Simulation summary

gaseous ZrCpMe2, name: (cyclopentadienyl)dimethylzirconium | G0W0@ωB97X-D3(BJ)//ωB97X-D3(BJ) (remark: not checked against measurements) | ionisation energy of occupied level 13, counted from the highest, degenerate levels grouped 27.0 eV | ionisation energy of occupied level 14, counted from the highest, degenerate levels grouped 35.6 eV | ionisation energy of occupied level 15, counted from the highest, degenerate levels grouped 36.1 eV
gaseous ZrCpCl, name: chloro(cyclopentadienyl)zirconium | G0W0@ωB97X-D3(BJ)//ωB97X-D3(BJ) (remark: not checked against measurements) | ionisation energy of occupied level 13, counted from the highest, degenerate levels grouped 27.3 eV | ionisation energy of occupied level 14, counted from the highest, degenerate levels grouped 35.5 eV | ionisation energy of occupied level 15, counted from the highest, degenerate levels grouped 36.7 eV
gaseous Pt(C2H4)(CO)2, name: dicarbonyl(ethylene)platinum | G0W0@ωB97X-D3(BJ)//ωB97X-D3(BJ) (remark: not checked against measurements) | ionisation energy of occupied level 13, counted from the highest, degenerate levels grouped 19.6 eV | ionisation energy of occupied level 14, counted from the highest, degenerate levels grouped 24.3 eV | ionisation energy of occupied level 15, counted from the highest, degenerate levels grouped 35.2 eV
gaseous Hf(OMe)4(NMe3), name: tetramethoxo(trimethylamine)hafnium | G0W0@ωB97X-D3(BJ)//ωB97X-D3(BJ) (remark: not checked against measurements) | ionisation energy of occupied level 13, counted from the highest, degenerate levels grouped 15.2 eV | ionisation energy of occupied level 14, counted from the highest, degenerate levels grouped 15.2 eV | ionisation energy of occupied level 15, counted from the highest, degenerate levels grouped 16.3 eV | ionisation energy of occupied level 16, counted from the highest, degenerate levels grouped 16.8 eV | ionisation energy of occupied level 17, counted from the highest, degenerate levels grouped 20.1 eV | ionisation energy of occupied level 18, counted from the highest, degenerate levels grouped 21.4 eV
gaseous NbCl5(CO), name: carbonylpentachloroniobium | G0W0@ωB97X-D3(BJ)//ωB97X-D3(BJ) (remark: not checked against measurements) | ionisation energy of occupied level 13, counted from the highest, degenerate levels grouped 25.5 eV | ionisation energy of occupied level 14, counted from the highest, degenerate levels grouped 37.1 eV
gaseous MoF2Cl, name: chlorodifluoromolybdenum | G0W0@ωB97X-D3(BJ)//ωB97X-D3(BJ) (remark: not checked against measurements) | ionisation energy of occupied level 13, counted from the highest, degenerate levels grouped 25.0 eV | ionisation energy of occupied level 14, counted from the highest, degenerate levels grouped 36.2 eV
gaseous SiMe3(dmp), name: (3-dimethylaminopropyl)trimethylsilane | G0W0@ωB97X-D3(BJ)//ωB97X-D3(BJ) | ionisation energy of occupied level 13, counted from the highest, degenerate levels grouped 15.5 eV | ionisation energy of occupied level 14, counted from the highest, degenerate levels grouped 16.1 eV | ionisation energy of occupied level 15, counted from the highest, degenerate levels grouped 16.3 eV | ionisation energy of occupied level 16, counted from the highest, degenerate levels grouped 18.7 eV
gaseous Ru(CO)4(CNMe), name: tetracarbonyl(methyl isocyanide)ruthenium | G0W0@ωB97X-D3(BJ)//ωB97X-D3(BJ) (remark: not checked against measurements) | ionisation energy of occupied level 13, counted from the highest, degenerate levels grouped 19.0 eV | ionisation energy of occupied level 14, counted from the highest, degenerate levels grouped 25.6 eV | ionisation energy of occupied level 15, counted from the highest, degenerate levels grouped 30.6 eV | ionisation energy of occupied level 16, counted from the highest, degenerate levels grouped 34.2 eV